| Formula | Space group | Method | Result |
|---|---|---|---|
| Rb2KRhCl6 | P-3m1 | r2SCAN+rVV10 | mh (∥ ab) 5.8 m0; hole eff. mass (c direction) 45 m0 |
| SrIn2SnO6 | R-3 | r²SCAN | mh (∥ ab) 2.9 m0; hole eff. mass (c direction) 37 m0 |
| CsVS2 | C2/c | r2SCAN+rVV10 | hole eff. mass (c direction) 1.9 m0; hole effective mass perpendicular to the bc plane 11 m0 |
| EuGaTeO6 | P312 | r²SCAN | mh (∥ ab) 4.2 m0; hole eff. mass (c direction) 4.0 m0 |
| CsKPbCl6 | P312 | r2SCAN+rVV10 | mh (∥ ab) 46 m0; hole eff. mass (c direction) 17 m0 |
| Na2VO2(PO4) | P2_1/c | r²SCAN | mh* (10° from c) 4.7 m0; hole effective mass at 10° from the normal to the bc plane 9.4 m0; hole effective mass along [010] 16 m0 |
| Ac2PuO6 | Pnnm | r²SCAN | hole eff. mass (a direction) 2.5 m0; hole effective mass along [010] 9.7 m0 |
| C10H14LiN5O3 | P-1 | r2SCAN+rVV10 | hole mass along an axis tilted 12° from [111] 11 m0; hole mass along an axis tilted 16° from [01−1] 16 m0; hole mass along an axis tilted 8° from [1−1−1] 32 m0 |
| Mg7FeSi4O16 | P-1 | r2SCAN+U | hole eff. mass (a direction) 31 m0 |
| KSr2RuO5 | Immm | r²SCAN | hole eff. mass (a direction) 3.0 m0; hole effective mass along [010] 12 m0; hole eff. mass (c direction) 31 m0 |
| Li2CaSiS4 | I-42m | r²SCAN | mh (∥ ab) 0.68 m0; hole eff. mass (c direction) 1.2 m0 |
| InSbO4 | I41md | r²SCAN | mh (∥ ab) 1.6 m0; hole eff. mass (c direction) 2.6 m0 |